Calculations on Cl on O's site in amorphous In-Ga-Zn oxide (In:Ga:Zn = 3:2:1) (at an O site originally bonded to Zn at 2.01 Å, In at 2.04 Å, In at 2.10 Å) with r2SCAN (remark: a learned potential made the glass; not checked against measurements; one site in one model) yield a Fermi level, counted upwards from the conduction band minimum, at which the ion takes two electrons and parts into a neutral O vacancy and a distant ion (charge +1) of 0.65 eV.

Calculations on Ti diffusion along the Σ13 (31-40)[0001] symmetric tilt grain boundary in hcp Ru with RPBE (remark: the same calculation in r2SCAN missed its lab check) yield a Q ∥ [0001] (incl. any defect formation) of 2.98 eV and a Q ∥ [5-720] (incl. any defect formation) of 3.12 eV.

With r2SCAN, we obtain for an O atom (bonded to 1 In, 1 Ga and 1 Zn; 2.64 Å from the defect) at interstitial H (charge -1; as a hydroxyl; nearest metals Ga at 2.4 Å, Ga at 2.4 Å, Zn at 2.6 Å, Ga at 3.2 Å and Ga at 3.3 Å) in a-InGaZnO4 cooled at a rate of 3 × 10¹² K/s (remark: such values missed their lab check; a learned potential made the glass; it may ionize in a larger cell; metals trap two of the electrons, and in HSE06 such forms are almost never as stable as charge +1) an electric quadrupole coupling constant C_Q of the O-17 nucleus of 5.30 MHz and an EFG asymmetry parameter η of 0.21.

With DD-r2SCAN, we obtain for the C-Si pair (C_O–Si_Hf) in m-hafnium dioxide (O site, CN = 4 (Hf), d_avg = 2.20 Å, M = 1 μB (q = -1), 0 μB (q = -2)) (remark: one charge is never the lowest (negative U); such barriers missed their lab check, and real ones can be far lower) a classical e⁻ capture barrier (CCD curve crossing, q_initial = -1) of 0.56 eV and a Marcus barrier for electron capture in charge state -1 of 0.53 eV.

With DD-RSH-CAM, we obtain for Bi-site Nb in Bi1 Sb1 Te3 [#10] (alloy with ordered site occupancies) (remark: a charge may not be stable; this method missed its lab check) a max. stable charge state q of 2 e and a lowest stable charge state of -1 e.

Calculations on the gas-phase abstraction by NH2 from Ir(N,N'-dimethylacetamidinate)(CO)2, giving Ir(CH3NC(CH2)NCH3)(CO)2 + NH3 (Me-amd: N,N'-dimethylacetamidinate) with PW6B95-D3(BJ)//ωB97X-D3(BJ) (remark: the same calculation in ωB97M-V missed its lab check on activation energies) yield an enthalpy barrier at 298 K with respect to the free reactants on the doublet potential energy surface of 19.5 kJ mol⁻¹.

With PBEsol on HSE06 geometries, we obtain for the Sn-F pair (Sn_Ga–F_i) in wurtzite gallium(III) nitride [#186] (charge +1, spin 1/2, about C1 symmetry, nucleus: F with 1 Ga at 1.90 Å, 1 N at 2.16 Å and 1 Sn at 2.23 Å, part of the defect, 2.16 Å from the atom with the most spin) a spin-up minus spin-down electron count in the atom's Voronoi cell of 0.071 electrons.

Calculations on an In atom (bonded to 5 O; 2.56 Å from the defect) at interstitial H (charge -1; as a hydroxyl; nearest metals In at 2.4 Å, In at 2.5 Å, In at 2.6 Å, Zn at 2.6 Å and In at 2.9 Å) in amorphous oxide of In and Zn in the atomic ratio 2:1 with LAK on r2SCAN geometries (remark: such values missed their lab check, which had only other elements; a learned potential made the glass; the structure isn't a minimum in HSE06; it may ionize in a larger cell; metals trap two of the electrons, and in HSE06 such forms are almost never as stable as charge +1; includes a lasting rearrangement of the glass) yield a ¹¹⁵In NMR quadrupolar coupling parameter C_Q of -169 MHz.

Calculations on Ge in an interstitial position in zircon (ZrSiO4) (minimum-energy geometry along the jump path) with PBEsol (remark: depends on the cell's size; a rival form or path lies close; not checked against measurements) yield an Ω_rel for q = +4 with EF at the valence-band maximum of 15.7 Å^3 and a relaxation volume in charge state +4 with the Fermi level at the conduction band minimum of 32.2 Å^3.

With r2SCAN, we obtain for the C-vacancy pair (C_As–V_As) in zinc-blende aluminum arsenide (charge state 0) (remark: such values missed their lab check; one k-point can split like atoms by about 0.3 eV) an As 3d ΔBE (initial state, defective minus perfect crystal, 2-atom average at 3.3 Å from the defect center) of 0.08 eV, an As 3d ΔBE (initial state, defective minus perfect crystal, 2-atom average at 3.4 Å from the defect center) of 0.17 eV, an initial-state As 3d core-level binding energy shift relative to the pristine crystal, averaged over 4 atoms at 5.2 Å from the defect center (lower value of 2 inequivalent site types at that distance) of -0.10 eV, an initial-state As 3d core-level binding energy shift relative to the pristine crystal for an atom 5.2 Å from the defect center (higher value of 2 inequivalent site types at that distance) of 0.12 eV and an initial-state shift in As 3d core-electron binding energy (ΔCEBE) from its perfect-crystal value, for a single atom 5.9 Å from the defect center of -0.10 eV.

With harmonic transition-state theory on rev-vdW-DF2, we obtain for the reaction Ir(EtCp)(chd)* → Ir(chd)* + (EtCp)* on Ir(111) precovered with 3.7 NH per nm² (1.61 nm² cell, chd: 1,3-cyclohexadiene) (remark: this method missed its lab check on clean surfaces' barriers; the layer has a lower arrangement that the search missed; the search may have missed a lower arrangement of the layer; DFT didn't follow the whole path; the saddle is mainly another motion than the bond's breaking; may be too fast, as any rise to the separated fragments isn't counted) a log10 of the forward rate constant in s⁻¹ at 200 °C of 1.5, a log10 of the forward rate constant in s⁻¹ at 300 °C of 3.3 and a log10 of the forward rate constant in s⁻¹ at 400 °C of 4.6.

With r2SCAN+rVV10, we obtain for Sr-doped polar orthorhombic (Pca2_1) Hf0.5Zr0.5O2 with Sr on 3.12% of cation sites, compensating vacancies on 1.56% and uncompensated vacancies on 1.56% of the O sites (unstressed, one Zr16Hf15SrO62 special quasi-random structure, single-domain, long axis labelled 1, positive 3 along the polarization relative to the fluorite parent phase) (remark: not checked against measurements) an e33 of -1.09 C/m², an e31 of -0.94 C/m², an e32 of -1.26 C/m², an e15 of 0.01 C/m² and an e24 of 0.75 C/m².